At the r2SCAN+rVV10//rev-vdW-DF2 level, the reaction HCHO* → HCO* + H* on Rh(111) precovered with 3.0 CH2CHCH2 per nm² (1.01 nm² cell) (remark: the same calculation in rev-vdW-DF2 missed its lab check on clean surfaces' barriers; any barrier to entering the layer is left out; the slab's lower magnetic state isn't used) shows a transition-state energy referenced to the vapour-phase reactant of -1.34 eV.

At the r2SCAN+rVV10//rev-vdW-DF2 level, MoO₂I₂* → MoOI₂* + O* on Mo(321) already carrying 10.8 × 10¹⁴ H adatoms/cm² (surface cell area 1.11 nm²) (remark: the same calculation in rev-vdW-DF2 missed its lab check on clean surfaces' barriers; the layer rearranges into a higher form than its reference, and a lower one may exist) shows a transition-state energy referenced to the vapour-phase reactant of -5.20 eV and a transition-state destabilization relative to the clean surface, both energies referenced to the gas (positive = less stable) of 2.43 eV.

At the optB88-vdW//rev-vdW-DF2 level, the splitting of surface-bound SiCl₃OH into adsorbed SiCl₂OH and one chlorine adatom on the silicon-terminated (110) face of Mo₃Si precovered with 11.8 oxygen atoms per square nanometer (surface cell area 1.35 nm²) (remark: the same calculation in rev-vdW-DF2 missed its lab check on clean surfaces' barriers; the layer has a lower arrangement that the search missed; the surface itself rearranges) shows a transition-state energy referenced to the vapour-phase reactant of 0.14 eV.

At the r2SCAN+rVV10//rev-vdW-DF2 level, the reaction SiI3N(C(CH3)(NCH(CH3)2))(CH(CH3)2)* → SiI2N(C(CH3)(NCH(CH3)2))(CH(CH3)2)* + I* on Co/Si-terminated CoSi2(110) (remark: the same calculation in rev-vdW-DF2 missed its lab check; further bonds break past the saddle) shows a transition-state energy referenced to the vapour-phase reactant of -0.60 eV.

At the RPBE//rev-vdW-DF2 level, the reaction Ru(hfac)2(CO)2* → Ru(CF3C(O)CC(CF3)O)(hfac)(CO)2* + H* on Ru(0001) precovered with 23.9 B per nm² (1.59 nm² cell, hfac: hexafluoroacetylacetonate) (remark: the barrier may be too high, as the path starts above the reactants' lowest state; the search may have missed a lower arrangement of the layer) shows a transition-state energy referenced to the vapour-phase reactant of 2.33 eV.

At the optB88-vdW//rev-vdW-DF2 level, the dissociation of adsorbed Si₃H₈ into adsorbed SiH₃SiH₂ and SiH₃ on Si-terminated NbSi₂(10-12) with 5.2 preadsorbed I atoms per nm² (surface cell area 1.53 nm²) (remark: the same calculation in rev-vdW-DF2 missed its lab check on clean surfaces' barriers; DFT didn't follow the whole path) shows a transition-state energy referenced to the vapour-phase reactant of 0.36 eV.

According to RPBE//rev-vdW-DF2, the reaction CH3CH2I* → C2H5* + I* on Cu(111) (remark: a structure isn't fully relaxed) has a transition-state energy referenced to the vapour-phase reactant of 0.65 eV.

According to rev-vdW-DF2, the decomposition of adsorbed Si₂Cl₆ to adsorbed SiCl₂SiCl₃ and adsorbed Cl on silicon-terminated C54 TiSi₂(111) with 8.8 preadsorbed bromine atoms per square nanometer (surface cell area 1.36 nm²) (remark: this method missed its lab check on clean surfaces' barriers; the layer has a lower arrangement that the search missed; the barrier may be too high, as the path starts above the reactants' lowest state; the surface itself rearranges; counts from the reactant's rearranged layer; the top may be too high, as its layer is in a higher form than the reactant's; the search may have missed a lower arrangement of the layer; may include a further rebuilding of the surface; the layer is metastable; the barrier may be too low, as DFT didn't follow the whole path) has a transition-state energy referenced to the vapour-phase reactant of 2.63 eV.

According to RPBE//rev-vdW-DF2, the dissociation step *SiCl₂(CH₃)₂ → *SiCl₂CH₃ + *CH₃ on the (111) facet of Ni (remark: only an estimate, as no saddle converged; further bonds break past the saddle) has a transition-state energy referenced to the vapour-phase reactant of 1.79 eV.

According to RPBE//rev-vdW-DF2, SiH₃N(CH₃)₂* splitting into N(CH₃)₂* and SiH₃* on the (112) facet of tetragonal WSi₂, Si-terminated, with 14.5 F per nm² preadsorbed (surface cell area 1.24 nm²) (remark: the layer has a lower arrangement that the search missed; the barrier may be too high, as the path starts above the reactants' lowest state; the surface itself rearranges; the layer rearranges into a higher form than its reference, and a lower one may exist; may include a further rebuilding of the surface) has a transition-state energy referenced to the vapour-phase reactant of 3.94 eV and a transition-state destabilization relative to the clean surface, both energies referenced to the gas (positive = less stable) of 3.54 eV.

At the rev-vdW-DF2 level, the reaction Al(C2H5)2(Cp)* → Al(C2H5)2* + (Cp)* on Al-terminated Ni2Al3(10-11) (remark: this method missed its lab check; the barrier may be too low, as DFT didn't follow the whole path) shows a transition-state energy referenced to the vapour-phase reactant of -1.80 eV.

At the optB88-vdW//rev-vdW-DF2 level, IrH(CO)₄* → IrH(CO)₃* + CO* on NH/Ir(111) (NH precoverage = 5.8 nm⁻²) (surface cell area 1.03 nm²) (remark: the same calculation in rev-vdW-DF2 missed its lab check on clean surfaces' barriers; the layer rearranges into a higher form than its reference, and a lower one may exist; an earlier saddle may be higher) shows a transition-state energy referenced to the vapour-phase reactant of -2.54 eV.